compound; space group; functional; result
Ca2NF; R-3m; DFT-HSE06; calculated least direct gap 3.10 eV
RbScSe2; R-3m; DFT-HSE06; calculated least direct gap 3.12 eV
CdAsP; I212121; HSEsol; "calculated least direct gap 1.75 eV; calculated band gap with spin-orbit coupling 1.18 eV; density 5.26 g/cm³; energy above competing phases 30 meV/atom"
Al22Mg7O40; Cm, #8; DFT-HSE06; calculated least direct gap 5.60 eV
MgSrO2; Pnma, #62; DFT-HSE06; "calculated least direct gap 5.25 eV; calculated band gap with spin-orbit coupling 5.24 eV"
Ca3Ag2Zn2P4; P-3m1; DFT-HSE06; calculated least direct gap 0.09 eV
Al2CaAs2O7; R32, #155; DFT-HSE06; "calculated least direct gap 5.66 eV; calculated band gap with spin-orbit coupling 5.53 eV"
NaBaBO3; C2/m; DFT-HSE06; "calculated least direct gap 5.53 eV; calculated band gap with spin-orbit coupling 5.53 eV"
C2Cl4F2; C2/m, #12; DFT-HSE06; calculated least direct gap 6.60 eV
Ca2RuH4; Cmcm; DFT-HSE06; calculated least direct gap 1.36 eV
Rb2AlH5; Pnma; DFT-HSE06; calculated least direct gap 4.28 eV
C2H7NS; Cc, #9; DFT-HSE06; calculated least direct gap 4.91 eV